Calculated properties

Nb3B2 [No. 127], Ga atom occupying a B lattice site (Ga_B), 1-in-12 replacement by r2SCAN meta-GGA → a 6.270 Å, lattice constant c 3.315 Å, average distance from the impurity site to its closest neighbour 2.095 Å, atomic volume change ΔΩ/Ω_0 2.705 %
Ti2TaFe [P4/mmm] by r2SCAN meta-GGA → a 2.971 Å, lattice constant c 6.862 Å
Cd3Zn5S4Te4 [No. 156], Bi atom occupying a Te lattice site (Bi_Te) (site 4 of 4), 1-in-12 replacement by r2SCAN meta-GGA → a 4.158 Å, lattice constant c 27.98 Å, mean dopant–neighbour distance over the 4 closest atoms 2.749 Å, atomic volume change ΔΩ/Ω_0 0.024 %
Ca3Y [P4/nmm] by r2SCAN meta-GGA → a 3.879 Å, lattice constant c 21.44 Å
Sr2RhCoSi2 [No. 115], Pb atom occupying a Si lattice site (Pb_Si), with 12.5% lead by r2SCAN meta-GGA → a 4.042 Å, lattice constant c 8.920 Å, mean dopant–neighbour distance over the 4 closest atoms 2.670 Å, atomic volume change ΔΩ/Ω_0 1.219 %
zinc-blende ZnS [No. 216] by GGA-PBEsol → a 5.358 Å, calculated density 4.208 g/cm^3, mean nearest-neighbor separation 2.320 Å, average bond length from S to its 4 closest atoms 2.320 Å; vs lab value: a = 5.423 Å (sphalerite, containing 0.16 wt% Fe), density 4.09 g/cm³ (α, cubic, 293 K)
PdZnIn4 [No. 123], Al atom occupying an In lattice site (Al_In), 1-in-16 replacement by r2SCAN meta-GGA → a 4.531 Å, lattice constant c 6.443 Å, mean dopant–neighbour distance over the 10 closest atoms 2.991 Å, atomic volume change ΔΩ/Ω_0 -1.460 %
Sr3MgP [Pm-3m] by r2SCAN meta-GGA → a 5.920 Å
Y3SnTe2 [No. 71], I atom occupying a Te lattice site (I_Te), with 5.56% iodine by r2SCAN meta-GGA → a 4.401 Å, b-axis lattice constant 6.180 Å, lattice constant c 13.21 Å, mean dopant–neighbour distance over the 6 closest atoms 3.255 Å, atomic volume change ΔΩ/Ω_0 0.224 %
Co8PdS8 [I4/mmm] by r2SCAN meta-GGA → a 7.001 Å, lattice constant c 9.901 Å
InGaAl2P4 [I-42m], Ge substituting for Al, 1 in 16 by r2SCAN meta-GGA → a 5.595 Å, lattice constant c 11.09 Å, mean dopant–neighbour distance over the 4 closest atoms 2.439 Å, atomic volume change ΔΩ/Ω_0 0.304 %
Ta2IrGa3 [P63/mmc] by r2SCAN meta-GGA → a 5.107 Å, lattice constant c 8.058 Å
BeCd2O3 [No. 36] by HSE06 hybrid DFT → a 10.05 Å, b-axis lattice constant 5.755 Å, lattice constant c 5.001 Å
TiCuAl [No. 74] by r2SCAN meta-GGA → a 4.949 Å, b-axis lattice constant 5.081 Å, lattice constant c 6.908 Å
Ta3Nb3W2C4 [P3m1], B substituting for C (next to 3 Nb and 3 W), 1 in 16 by r2SCAN meta-GGA → a 3.107 Å, lattice constant c 19.50 Å, mean dopant–neighbour distance over the 6 closest atoms 2.185 Å, atomic volume change ΔΩ/Ω_0 0.274 %
Bi3TeS2 [No. 164] by r²SCAN+D3(BJ) → a 4.197 Å, lattice constant c 23.50 Å